Simulation summary

Within r2SCAN, Al₂Si₂O₇ [C2/c] is found to have a smallest commensurate supercell area on Si(001) with at most 2% strain of 237 Å² and a misfit strain for the best simple lattice match to Si(001) of 10.2 %.
Within r2SCAN, Ga2Si2O7 [P21/c] is found to have a smallest commensurate supercell area on Si(001) with at most 2% strain of 207 Å² and a misfit strain for the best simple lattice match to Si(001) of 6.7 %.
YMnSi [Pnma] was studied in r2SCAN, where its smallest commensurate supercell area on Si(001) with at most 2% strain equals 222 Å² and its misfit strain for the best simple lattice match to Si(001) equals 5.1 %.
wurtzite-derived magnesium germanium nitride was studied in r2SCAN+rVV10, where its smallest commensurate supercell area on Si(001) with at most 2% strain equals 177 Å² and its misfit strain for the best simple lattice match to Si(001) equals 3.3 %.